Compound; Space group; Case; Method; Remark; Result
Al2InIr3; P4/mmm; (110) facet, film 6.3 angstroms in thickness; HSE06; -; work function φ 4.84 eV
Ca2CdAsBi; Cmc2_1; (100) facet, film 4.5 angstroms in thickness; PBEsol; -; IP 3.83 eV
Al3CoRu2; P4/mmm; (101) facet, film 5.6 angstroms in thickness; r2SCAN; doubtful; DOS within ~0.2 eV of EF 0.970 states/eV per atom
Pt2B; Pnnm; -; HSE06; -; DOS within ~0.2 eV of EF 0.171 states/eV per atom
CuRbC2; P4_2/mmc; neutral Cu vacancy, 32 atoms/cell; r2SCAN+D3(BJ)-ATM; -; "M_tot per cell 0.979 μ_B; largest on-site spin moment 0.136 μ_B"
Al3NiRu2; P4/mmm; -; r2SCAN; -; "cell parameter a 2.975 Å; unit-cell edge length c 8.689 Å; volumetric mass density 7.378 g/cm^3; average nearest-neighbor distance 2.542 Å; closest atom–atom distance 2.530 Å"
KCsS; P4/nmm; neutral Cs vacancy, vs. pure elements, 24 atoms/cell; r2SCAN+D3(BJ)-ATM; -; ΔEf 3.26 eV
HgCd4S3Se2; R3m; (010) facet, film 4.2 angstroms in thickness; PBEsol; -; surface energy γ 0.28 J m⁻²